Calculated properties

[rev-vdW-DF2] conversion of adsorbed Mo(NH₃)Cl₄ to adsorbed Mo(HCl)(NH₂)Cl₃ on Mo/N-terminated β-Mo₂N(001): d(N–H) at the transition state for the bond being cleaved = 1.60 Å, Cl-H bond length in the transition state (forming bond) = 1.41 Å, magnitude of the imaginary frequency at the transition state in the rigid-slab approximation = 204 1/cm, net atomic Bader charges summed over the adsorbate in the transition state = -1.11 e, ΔZPE‡ (forward) = -0.17 eV
[rev-vdW-DF2] MoSi₂(101̄1) surface reaction CH₃C(CH₃)NH* → CH₃C(CH₃)N* + H* (hexagonal crystal structure, Si-terminated slab): d(N–H) at the transition state for the bond being cleaved = 1.32 Å, magnitude of the imaginary frequency at the transition state in the rigid-slab approximation = 1009 1/cm, net atomic Bader charges summed over the adsorbate in the transition state = -0.54 e, ΔZPE‡ (forward) = -0.21 eV
[rev-vdW-DF2] O* + NH* → N* + OH* on Cu(111): d(N–H) at the transition state for the bond being cleaved = 1.33 Å, H-O bond length in the transition state (forming bond) = 1.24 Å, magnitude of the imaginary frequency at the transition state in the rigid-slab approximation = 1550 1/cm, net atomic Bader charges summed over the adsorbate in the transition state = -1.53 e, ΔZPE‡ (forward) = -0.14 eV
[rev-vdW-DF2] reaction NH2* + NH* → NH3* + N* on N-terminated ε-TaN(10-11): d(N–H) at the transition state for the bond being cleaved = 1.34 Å, N-H bond length in the transition state (forming bond) = 1.34 Å, magnitude of the imaginary frequency at the transition state in the rigid-slab approximation = 1426 1/cm, net atomic Bader charges summed over the adsorbate in the transition state = -1.46 e, ΔZPE‡ (forward) = -0.12 eV